SrAu2ZnGa (I-4m2) / TM / DOS within ~0.4 eV of E_F 0.470 states/eV per atom
tetragonal Pt5GaBi (No. 123), substitutional Ag impurity at the Bi site (Ag(Bi)), substitution level 1/4 / N12 / DOS within ~0.4 eV of E_F 0.550 states/eV per atom
cubic Sc2PtPd (No. 225), neutral antisite Pd on the Pt sublattice (Pd(Pt)), 32-atom simulation cell / HSEsol / DOS within ~0.4 eV of E_F 0.480 states/eV per atom
MoVS2Se2 (P-6m2), neutral Se-on-S antisite, 24-atom cell / DFT (LDA) / DOS within ~0.4 eV of E_F 0.504 states/eV per atom / spin polarisation in the vicinity of the Fermi level -5.24 % / total spin magnetic moment of the cell 1.747 μB / maximum spin magnetic moment on a single atom 0.403 μB
Co3Si (P63/mmc), Pb substituting for Co, 1 in 18 / vdW-DF-cx / DOS within ~0.4 eV of E_F 1.339 states/eV per atom
orthorhombic Ba2Au4Sn3Sb (No. 21) / rev-vdW-DF2 / DOS within ~0.4 eV of E_F 0.435 states/eV per atom
hexagonal Hf2MoN3 (No. 187), substitutional O impurity at the N site (O(N)) (site 3 of 3), substitution level 1/24 / HISS / DOS within ~0.4 eV of E_F 0.353 states/eV per atom
orthorhombic Sc5Co2Te (No. 69), substitutional Ta impurity at the Sc site (Ta(Sc)) (4-fold site), substitution level 1/20 / DFT-PBEsol / DOS within ~0.4 eV of E_F 0.947 states/eV per atom
triclinic HfTi3Mo4C8 (No. 2), substitutional N impurity at the C site (N(C)) (site 2 of 3), substitution level 1/24 / DFT-HSE06 (remark: doubtful: the cell isn't fully relaxed) / DOS within ~0.4 eV of E_F 0.189 states/eV per atom
trigonal HfZr2TaN4 (No. 156), neutral vacant Ta site (Va(Ta)), 32-atom simulation cell / DFT-PBEsol / DOS within ~0.4 eV of E_F 0.303 states/eV per atom
trigonal HfTiSi (No. 157), substitutional Sc impurity at the Ti site (Sc(Ti)), substitution level 1/9 / MVS / DOS within ~0.4 eV of E_F 0.563 states/eV per atom
orthorhombic Ag3GaAl2 (No. 59) / DFT-HSE06 (remark: doubtful) / DOS within ~0.4 eV of E_F 0.186 states/eV per atom